When the reaction Hf(NMe2)4 → HfC8H24N4(H)* (in which the surface's O-H bond parts, with what it took from the surface in brackets; Hf(NMe2)4 = tetrakis(dimethylamido)hafnium) at a full inhibitor layer of 1,3-dimethylimidazol-2-ylidene (bound by IMe + H* → C5H9N2*; 0.8 per nm²) on amorphous HfO2 with 6.7 OH per nm² (1.19 nm² cell, gas at 10 Pa) is calculated with transition-state theory on HSE06-D3(BJ)//r2SCAN+rVV10 (remark: not checked against measurements; crowded by its periodic images; one patch of a glass that a learned potential made; with estimated vibrations), the log10(k/s⁻¹) from the adsorbed state at 250 °C is 9.6.
We ran transition-state theory on ωB97M-V//r2SCAN+rVV10 on the reaction O-[C3H9Si]* + Hf(OtBu)4 → O-Hf(OtBu)3* + [C3H9Si]OtBu (Hf(OtBu)4 = tetrakis(tert-butoxo)hafnium) at a full inhibitor layer of (dimethylamino)trimethylsilane (bound by SiMe3(NMe2) + H* → SiC3H9* + C2H7N; 2.8 per nm²), less one molecule per cell, on a-SiO2 slab with 4.1 surface OH per nm² (1.45 nm² cell, gas at 10 Pa) (remark: not checked against measurements; one patch of a glass that a learned potential made; the slab has a lower form; with estimated vibrations) and found that its log10(k/s⁻¹) from the adsorbed state at 250 °C is -15.8.